Formula; Symmetry; Functional; Remark; Energy of mixing ΔE_mix (reference states: GaAl₃O₆ and GaIn₃O₆, both in space group R3) [meV per atom]
GaAl2InO6; R3; SCAN; doubtful: it includes the strain energy of another functional's geometry; 44.84